Computed values

Q: What does r2SCAN shifted to the HSE06 gap give for potassium tetracyanopalladate(II) (P21/c)?
A: The refractive index n at 32° from [100] (λ = 589 nm) is 1.47, the 589 nm refractive index for polarization 29° off the c-axis is 1.71 and the refractive index at 589 nm for light polarized along b is 1.73.